Simulation summary

Formula	Space group	Functional	Result
monoclinic InNa2K3O4	P21/c, No. 14	r²SCAN	mean Bader atomic volume of potassium 20.3 Å3; mean Bader atomic volume of sodium 9.1 Å3; mean Bader atomic volume of indium 15.6 Å3; mean Bader atomic volume of oxygen 20.5 Å3
CaNi5	P6/mmm	r²SCAN	mean Bader atomic volume of calcium 12.2 Å3; mean Bader atomic volume of nickel 13.6 Å3
triclinic Y6La2Ca	P-1, No. 2	r²SCAN	mean Bader atomic volume of calcium 18.3 Å3; mean Bader atomic volume of lanthanum 38.5 Å3; mean Bader atomic volume of yttrium 36.8 Å3
triclinic C17H15NO5	P-1, No. 2	r2SCAN+rVV10	mean Bader atomic volume of carbon 9.7 Å3; mean Bader atomic volume of hydrogen 6.1 Å3; mean Bader atomic volume of oxygen 15.6 Å3; mean Bader atomic volume of nitrogen 6.9 Å3
tetragonal RbGe	I41/acd, No. 142	r²SCAN	mean Bader atomic volume of rubidium 31.3 Å3; mean Bader atomic volume of germanium 38.3 Å3
tetragonal Cu2Mg6Sr	P4/mmm, No. 123	r²SCAN	mean Bader atomic volume of strontium 20.6 Å3; mean Bader atomic volume of magnesium 17.5 Å3; mean Bader atomic volume of copper 37.4 Å3
Sr2Pd2Pt	Immm	r²SCAN	mean Bader atomic volume of strontium 18.9 Å3; mean Bader atomic volume of palladium 24.2 Å3; mean Bader atomic volume of platinum 29.4 Å3
monoclinic NbEu3O6	P21/c, No. 14	r²SCAN	mean Bader atomic volume of europium 16.7 Å3; mean Bader atomic volume of niobium 9.0 Å3; mean Bader atomic volume of oxygen 14.0 Å3
monoclinic Hg3O5As	P21/c, No. 14	r²SCAN	mean Bader atomic volume of mercury 21.8 Å3; mean Bader atomic volume of arsenic 7.7 Å3; mean Bader atomic volume of oxygen 14.0 Å3
cubic Sn2Y6ON	Fm-3m, No. 225	r²SCAN	mean Bader atomic volume of yttrium 17.3 Å3; mean Bader atomic volume of tin 42.7 Å3; mean Bader atomic volume of oxygen 13.2 Å3; mean Bader atomic volume of nitrogen 15.2 Å3
Y5Se2S5	C2/m	r²SCAN	mean Bader atomic volume of yttrium 15.0 Å3; mean Bader atomic volume of selenium 32.8 Å3; mean Bader atomic volume of sulfur 29.1 Å3
orthorhombic Ga5Pd4Y2	Fmmm, No. 69	r²SCAN	mean Bader atomic volume of yttrium 16.1 Å3; mean Bader atomic volume of palladium 20.7 Å3; mean Bader atomic volume of gallium 16.7 Å3
cubic Bi2Ca6NS	Fm-3m, No. 225	r2SCAN+rVV10	mean Bader atomic volume of calcium 15.3 Å3; mean Bader atomic volume of bismuth 60.0 Å3; mean Bader atomic volume of nitrogen 19.5 Å3; mean Bader atomic volume of sulfur 30.3 Å3
orthorhombic Rh5YSb2	Immm, No. 71	r²SCAN	mean Bader atomic volume of yttrium 16.0 Å3; mean Bader atomic volume of rhodium 18.3 Å3; mean Bader atomic volume of antimony 18.6 Å3
Y4Nb2In3C3	C2/c	r²SCAN	mean Bader atomic volume of yttrium 15.6 Å3; mean Bader atomic volume of niobium 16.4 Å3; mean Bader atomic volume of indium 31.3 Å3; mean Bader atomic volume of carbon 16.3 Å3
rhombohedral Pt2NiLa	R-3m, No. 166	r²SCAN	mean Bader atomic volume of lanthanum 19.6 Å3; mean Bader atomic volume of nickel 12.6 Å3; mean Bader atomic volume of platinum 19.9 Å3
tetragonal Pt2EuAs2	P4/nmm, No. 129	r²SCAN	mean Bader atomic volume of europium 18.9 Å3; mean Bader atomic volume of platinum 21.7 Å3; mean Bader atomic volume of arsenic 17.7 Å3
tetragonal GaCoFe4	P4/mmm, No. 123	r²SCAN	mean Bader atomic volume of iron 11.6 Å3; mean Bader atomic volume of cobalt 12.2 Å3; mean Bader atomic volume of gallium 12.8 Å3
tetragonal Co5FeTi4	P4/mmm, No. 123	r²SCAN	mean Bader atomic volume of titanium 9.8 Å3; mean Bader atomic volume of iron 11.8 Å3; mean Bader atomic volume of cobalt 15.8 Å3
rhombohedral PbTi4P6O24	R-3, No. 148	r²SCAN	mean Bader atomic volume of lead 22.2 Å3; mean Bader atomic volume of titanium 6.8 Å3; mean Bader atomic volume of phosphorus 2.7 Å3; mean Bader atomic volume of oxygen 15.5 Å3
tetragonal Ga2PtIrCa	P4/nmm, No. 129	r²SCAN	mean Bader atomic volume of calcium 13.3 Å3; mean Bader atomic volume of iridium 26.8 Å3; mean Bader atomic volume of platinum 22.9 Å3; mean Bader atomic volume of gallium 14.2 Å3
orthorhombic PtMg4Y	Pmma, No. 51	r²SCAN	mean Bader atomic volume of yttrium 21.8 Å3; mean Bader atomic volume of magnesium 14.0 Å3; mean Bader atomic volume of platinum 54.0 Å3
hexagonal CoSrOSe	P63mc, No. 186	r²SCAN	mean Bader atomic volume of strontium 18.1 Å3; mean Bader atomic volume of cobalt 13.8 Å3; mean Bader atomic volume of oxygen 17.3 Å3; mean Bader atomic volume of selenium 30.9 Å3
BaPd5Au7	Imm2	r²SCAN	mean Bader atomic volume of barium 22.6 Å3; mean Bader atomic volume of palladium 16.2 Å3; mean Bader atomic volume of gold 19.6 Å3